Calculated properties

Ti7Ta8RuC16 (space group P-1) / r2SCAN meta-GGA / B0 299 GPa
monoclinic sodium nickel oxide (NaNi₃O₅) (space group P2₁/m, #11) / r2SCAN meta-GGA / B0 125 GPa